Simulation summary

r2SCAN+rVV10 run on ClCs5ORb2 (space group Cmc2_1) finished: quadrupole coupling size (Cl) = 0.856 MHz, highest NQR line (Cl) = 0.436 MHz
r2SCAN+rVV10 run on AsI6KMg (space group P312) finished: quadrupole coupling size (Mg) = 0.057 MHz, highest NQR line (Mg) = 0.017 MHz, field gradient Vzz (As) = 0.008 ×10²¹ V/m², field gradient's asymmetry (As) = 0.00, quadrupole coupling size (As) = 0.058 MHz, highest NQR line (As) = 0.029 MHz
r2SCAN run on Hf3NiPd2GaAl2 (space group Amm2) finished: quadrupole coupling size (Pd) = 178 MHz, highest NQR line (Pd) = 52.5 MHz, field gradient Vzz (Ga) = -2.94 ×10²¹ V/m², field gradient's asymmetry (Ga) = 0.62, quadrupole coupling size (Ga) = 12.2 MHz, highest NQR line (Ga) = 6.46 MHz
r2SCAN run on FeMnZr2 (space group P4/mmm) finished: quadrupole coupling size (Mn) = 0.743 MHz, highest NQR line (Mn) = 0.223 MHz, field gradient Vzz (Fe) = -1.35 ×10²¹ V/m², field gradient's asymmetry (Fe) = 0.00
r2SCAN run on ScHf2Co3 (space group P4/mmm) finished: quadrupole coupling size (Hf) = 166 MHz, highest NQR line (Hf) = 35.6 MHz
r2SCAN run on AgO8S2Tl (space group C2/m) finished: quadrupole coupling size (S) = 4.72 MHz, highest NQR line (S) = 2.36 MHz
r2SCAN run on Hf2Na2S6Zr (space group C2/m) finished: quadrupole coupling size (Hf) = 479 MHz, highest NQR line (Hf) = 102 MHz, field gradient Vzz (Zr) = -1.72 ×10²¹ V/m², field gradient's asymmetry (Zr) = 0.44, quadrupole coupling size (Zr) = 7.33 MHz, highest NQR line (Zr) = 2.13 MHz
r2SCAN+rVV10 run on Sr3Mg2Cu2Sb4 (space group P-3m1) finished: quadrupole coupling size (Cu) = 38.5 MHz, highest NQR line (Cu) = 19.2 MHz